Computed values

Crystal; Symmetry; Method; Mean lattice thermal conductivity at 300 K by the Boltzmann equation in r2SCAN [W/(m K)]; Ratio of the lattice thermal conductivity in r2SCAN at 300 K in the best direction to that in the worst; Lattice thermal conductivity in r2SCAN at 300 K in the worst direction [W/(m K)]; Mean width of the phonons, as a share of their frequency, at 300 K by the Boltzmann equation in r2SCAN [%]
SrAgP; P63/mmc; Boltzmann equation in r2SCAN; 3.79; 1.2; 3.26; 1.3